Computed values

DFT (r2SCAN) gives TmPdIn (P-62m) a ħω_p of 3.95 eV, a root-mean-square Fermi velocity of 4.18 ×10⁵ m/s, a product of resistivity and mean free path of 15.8 ×10⁻¹⁶ Ω m², a minimum plasma energy ħω_p of 3.06 eV, a maximum plasma frequency of 5.31 eV and a ρλ along the most favorable axis of 9.33 ×10⁻¹⁶ Ω m².